rVV10 gives B1 KF a bulk modulus B0 of 37 GPa. As measured, it has a bulk modulus of 30.5 GPa (rocksalt, 293 K).
GGA-PBEsol predicts that B2 TlCl (geometry: r2SCAN-rVV10) (remark: on the structure from r²SCAN+rVV10, of the electrons alone, at long wavelengths) has a refractive index (RI) of 2.39 and a Δn of 0.000. When it is measured, the refractive index is 2.247 (at 589 nm, 298 K).